- film of CaF₂(111) on ε-GaSe(0001): r2SCAN+rVV10 work of separation 0.312 J/m², shortest distance across 3.36 Å, interface dipole 0.374 eV
- film of TaO₂(110) on cubic ZnS(110): r2SCAN+rVV10 (remark: this method failed a lab check: work of separation) work of separation 0.418 J/m²
- film of CsCl(110) on BaZnO₂(01-12): r2SCAN+rVV10 work of separation 0.637 J/m², shortest distance across 2.77 Å, interface dipole -0.661 eV
- film of RbI(110) on TiO₂(101) (I4₁/amd): r2SCAN+rVV10 work of separation 0.405 J/m², shortest distance across 2.85 Å, interface dipole -0.521 eV
- film of BaS(100) on Rb₂CaH₄(001): r2SCAN+rVV10 work of separation 0.584 J/m², shortest distance across 2.93 Å, interface dipole 0.746 eV
- film of CaMoO₄(001) on GeAsSe(001): r2SCAN+rVV10 work of separation 0.332 J/m², shortest distance across 3.09 Å, interface dipole 0.210 eV
- film of CsPbCl₃(110) on orthorhombic CsPbBr₃(010): r2SCAN+rVV10 work of separation 0.300 J/m², shortest distance across 2.82 Å, interface dipole -0.267 eV
- film of PbClF(001) on BaSrTi₂O₆(110) [perovskite (100)]: r2SCAN+rVV10 work of separation 0.642 J/m², shortest distance across 2.65 Å, interface dipole -0.603 eV